Calculated properties

Calculations on an N atom (in C16H41HfN4; bonded to H, 2 C and Hf) of reacted Hf(NEt2)4 (turned into C16H41HfN4 (with H from the slab, on O)) on hydroxylated monoclinic HfO2(-111), with 2.3 terminal OH and 2.3 bridging OH per nm² (coverage 0.57 per nm²) with HSE06 ΔSCF on r²SCAN+rVV10 geometries (remark: not checked against measurements; other products may be lower) yield a N 1s XPS chemical shift relative to N bonded to 2 C and Hf in gaseous TDEAH, Hf(NEt2)4 of 1.77 eV.
With HSE06 ΔSCF on r²SCAN geometries, we obtain for the B_N–Al_B complex in h-BN (at the measured lattice, charge -2, atom: N with 2 B at 1.41 Å and 1 Al at 1.77 Å, 1.8 Å from the defect) (remark: such values missed their lab check) a N 1s BE shift vs. pristine crystal of -2.82 eV.